Simulation summary

When HfCl4 (hafnium chloride) (space group P2/c) (biaxially strained by -2% in the (001) plane) is calculated with PET-MAD-S 1.6+D3(BJ) (machine-learned potential), the energy relative to the unstrained cell is 1.787 meV/atom and the mean in-plane stress, positive in tension is -0.546 GPa.

We ran MACE-MPA-0 (machine-learned potential) on Hg3Zn4Te7 (mercury zinc telluride) (space group R3m) (biaxially strained by -4.5% in the (0001) plane) and found that its energy relative to the unstrained cell is 35.78 meV/atom and its mean in-plane stress, positive in tension is -4.058 GPa.

We ran PET-OMat-S (machine-learned potential) on CsIO3 (space group R3m) ((0001) in-plane biaxial strain of -2.4%, no out-of-plane cell relaxation) and found that its energy relative to the unstrained cell is 4.224 meV/atom and its mean in-plane stress, positive in tension is -1.377 GPa.

When CuO (copper oxide) (space group P4_2/mmc) (biaxially strained by +1.5% in the (110) plane) is calculated with PET-OMAD-S (machine-learned potential), the energy relative to the unstrained cell is 1.634 meV/atom and the mean in-plane stress, positive in tension is 1.647 GPa.

When B4P3As (space group P3m1) (+3.6% shear strain between [11-20] and [1-100]) is calculated with GFN1-xTB (tight binding), the energy relative to the unstrained cell is 7.043 meV/atom and the shear stress is 5.114 GPa.

We ran PET-MAD-S 1.6 (machine-learned potential) on Na4Cd4P2BiSb (space group Pm) (+3.38% [100]/[010] shear strain) and found that its energy relative to the unstrained cell is 2.058 meV/atom and its shear stress is 0.747 GPa.

When PtS (space group P42/mmc) (+1.5% biaxial strain in the (001) plane) is calculated with GFN1-xTB (tight binding) (remark: doubtful: it relaxed to a cell whose proportions differ from the given one's by over 8%), the energy relative to the unstrained cell is 2.006 meV/atom and the mean in-plane stress, positive in tension is 1.197 GPa.

We ran PET-OMat-S (machine-learned potential) on Y2CuGe6 (yttrium copper germanide) (space group Amm2) (+2% [010] uniaxial strain, lateral dimensions fixed) and found that its energy relative to the unstrained cell is 2.967 meV/atom and its uniaxial stress, positive in tension is 2.367 GPa.